Task: estimate the rev-vdW-DF2 result for the reaction Ru(dmbd)* + O* → Ru* + CH3C(CH2)C(CH2)(CH3)O* on Ru(10-11) (dmbd: 2,3-dimethylbutadiene) (remark: this method puts whole depositions too far uphill).
Answer: ΔE<sub>rxn</sub> (species adsorbed separately) 0.94 eV